BaIr2Cd5 (space group Immm), on the lattice of BaIr2In5
functional: DFT (r2SCAN)
mean nearest-neighbour distance: 2.808 Å
mean radius of the first coordination shell around the cadmium site: 2.738 Å

Co3Ag7 (space group C2/m), on the lattice of Co3Pt7
functional: DFT-PBEsol
mean nearest-neighbour distance: 2.575 Å
mean Ag-site bond distance (CN = 12): 2.703 Å

FeCo5Li2 (space group I4/mmm), -2.4% uniaxial strain along [100], other dimensions held
functional: DFT-PBEsol
mean nearest-neighbour distance: 2.365 Å
minimum distance from Fe to its nearest neighbors: 2.361 Å
maximum first-shell bond length around iron: 2.400 Å

Co7Ag (space group Fm-3m, No. 225), fixed Rh7Ag cell
functional: DFT (r2SCAN)
mean nearest-neighbour distance: 2.712 Å
mean Co-site bond distance (CN = 12): 2.712 Å

TaWNb2Si4As4 (space group I4mm, No. 107), fixed TaWNb2Si4P4 cell
functional: DFT (r2SCAN)
mean nearest-neighbour distance: 2.543 Å
mean As-site bond distance (CN = 9): 2.783 Å

CsCl-type MnRh, collinear up-up-down state
functional: DFT-PBEsol
mean nearest-neighbour distance: 2.587 Å

MgLa3Ru (space group Pm-3m, No. 221), fixed MgLa3Fe cell
functional: DFT (r2SCAN)
mean nearest-neighbour distance: 2.889 Å
mean Ru-site bond distance (CN = 6): 2.668 Å

AgCdAlTe3 (space group Cm, No. 8), ε_biax = +1.6% in the (001) plane, all other strains zero
functional: hybrid DFT (HSE06)
mean nearest-neighbour distance: 2.700 Å
minimum distance from Cd to its nearest neighbors: 2.842 Å
maximum first-shell bond length around cadmium: 2.907 Å

Mo2GaC MAX phase, +2.25% [1-100]/[11-20] shear strain
functional: DFT (r2SCAN)
mean nearest-neighbour distance: 2.265 Å
minimum distance from Mo to its nearest neighbors: 2.105 Å
maximum first-shell bond length around molybdenum: 2.128 Å

Ta3W2Mo3 (space group Pmmm, No. 47), ε_biax = +2% in the (001) plane, all other strains zero
functional: DFT (r2SCAN)
mean nearest-neighbour distance: 2.806 Å
minimum distance from Mo to its nearest neighbors: 2.799 Å
maximum first-shell bond length around molybdenum: 2.829 Å

InAl2NAs2 (space group P3m1, No. 156), fixed InGa2NAs2 cell
functional: DFT (r2SCAN)
mean nearest-neighbour distance: 2.276 Å
mean radius of the first coordination shell around the aluminum site: 2.310 Å

YInTa2O8 (space group P2), on the lattice of LaYTa2O8
functional: DFT (r2SCAN)
mean nearest-neighbour distance: 2.003 Å
mean In-site bond distance (CN = 8): 2.473 Å

Mg2CdSn3O6 (space group Cm), +6.75% shear strain between [100] and [010]
functional: HSE06+D3
mean nearest-neighbour distance: 2.053 Å
minimum distance from Sn to its nearest neighbors: 2.084 Å
maximum first-shell bond length around tin: 2.215 Å

zinc-blende ZnSe (space group F-43m, No. 216), +1.2% [110]/[001] shear strain
functional: hybrid DFT (HSE06)
mean nearest-neighbour distance: 2.463 Å
minimum distance from Zn to its nearest neighbors: 2.463 Å
maximum first-shell bond length around zinc: 2.472 Å

Cs5AuO2Se (space group P4/mmm, No. 123), fixed Cs5AuO2Te cell
functional: hybrid DFT (HSE06)
mean nearest-neighbour distance: 2.775 Å
mean Se-site bond distance (CN = 12): 4.034 Å

CoPt5Zn4 (space group P4/mmm, No. 123), ε_biax = +1% in the (001) plane, all other strains zero
functional: DFT (r2SCAN)
mean nearest-neighbour distance: 2.672 Å
minimum distance from Pt to its nearest neighbors: 2.654 Å
maximum first-shell bond length around platinum: 2.847 Å

Cs4AuI2Cl (space group P-1, No. 2), fixed Rb4AuI2Cl cell
functional: DFT (r2SCAN)
mean nearest-neighbour distance: 3.488 Å
mean Cs-site bond distance (CN = 6): 3.564 Å

YPd5Al4 (space group P4/mmm, No. 123), +1.5% strain along the [100] axis, no transverse cell relaxation
functional: DFT (r2SCAN)
mean nearest-neighbour distance: 2.678 Å
minimum distance from Pd to its nearest neighbors: 2.613 Å
maximum first-shell bond length around palladium: 3.155 Å

K2AcBiS4 (space group P2/m, No. 10), fixed K2AcBiSe4 cell
functional: hybrid DFT (HSE06)
mean nearest-neighbour distance: 3.069 Å
mean S-site bond distance (CN = 6): 3.215 Å

Pb7S5Se2 (space group C2/m, No. 12), ε_biax = +3% in the (001) plane, all other strains zero
functional: hybrid DFT (HSE06)
mean nearest-neighbour distance: 3.050 Å
minimum distance from S to its nearest neighbors: 3.031 Å
maximum first-shell bond length around sulfur: 3.105 Å

Ce2AgAuSi2 (space group P3m1, No. 156), -4.5% strain along the [1-100] axis, no transverse cell relaxation
functional: DFT-PBEsol
mean nearest-neighbour distance: 2.628 Å
minimum distance from Au to its nearest neighbors: 2.417 Å
maximum first-shell bond length around gold: 2.454 Å

NpAl3 (space group Pm-3m), +4.5% uniaxial strain along [110], other dimensions held
functional: DFT-PBEsol
remark: not the ground state
mean nearest-neighbour distance: 2.979 Å
minimum distance from Al to its nearest neighbors: 2.979 Å
maximum first-shell bond length around aluminum: 3.113 Å

In3Ga5Se5S3 (space group P3m1, No. 156), ε_biax = +1.5% in the (0001) plane, all other strains zero
functional: r2SCAN+D3(BJ)
mean nearest-neighbour distance: 2.491 Å
minimum distance from In to its nearest neighbors: 2.516 Å
maximum first-shell bond length around indium: 2.793 Å

NbPt2Al (space group Fm-3m, No. 225), fixed NbRu2Al cell
functional: DFT (r2SCAN)
mean nearest-neighbour distance: 2.665 Å
mean Pt-site bond distance (CN = 8): 2.665 Å

AgGa2S3Br (space group Cm, No. 8), fixed AgGa2S3I cell
functional: DFT (r2SCAN)
mean nearest-neighbour distance: 2.320 Å
mean Br-site bond distance (CN = 2): 2.580 Å

In2ScAl2N5 (space group I-4m2), on the lattice of In2GaAl2N5
functional: DFT (r2SCAN)
mean nearest-neighbour distance: 1.976 Å
mean Sc-site bond distance (CN = 4): 2.059 Å

Mg2ZrMnN4 (space group P2/m, No. 10), fixed Mg2ZrTiN4 cell
functional: DFT (r2SCAN)
mean nearest-neighbour distance: 2.153 Å
mean Mn-site bond distance (CN = 6): 2.113 Å

Cd3MgZn2Se5Te (space group Cm, No. 8), +2.25% [100]/[010] shear strain
functional: hybrid DFT (HSE06)
mean nearest-neighbour distance: 2.549 Å
minimum distance from Cd to its nearest neighbors: 2.638 Å
maximum first-shell bond length around cadmium: 2.819 Å

SrCuAs (space group I4_1md, No. 109), fixed BaCuAs cell
functional: DFT-PBEsol
mean nearest-neighbour distance: 2.758 Å
mean Sr-site bond distance (CN = 12): 3.336 Å

Cd2SiO4 (space group I4/mmm), on the lattice of Ca2SiO4
functional: DFT-PBEsol
mean nearest-neighbour distance: 1.920 Å
mean Cd-site bond distance (CN = 9): 2.483 Å

W2C (space group P-31m, No. 162), ε_biax = +2% in the (11-20) plane, all other strains zero
functional: DFT (r2SCAN)
mean nearest-neighbour distance: 2.126 Å
minimum distance from C to its nearest neighbors: 2.114 Å
maximum first-shell bond length around carbon: 2.154 Å

inverse perovskite Sc3InN, ε_biax = +2.4% in the (111) plane, all other strains zero
functional: DFT (r2SCAN)
mean nearest-neighbour distance: 2.450 Å
minimum distance from Sc to its nearest neighbors: 2.267 Å
maximum first-shell bond length around scandium: 2.267 Å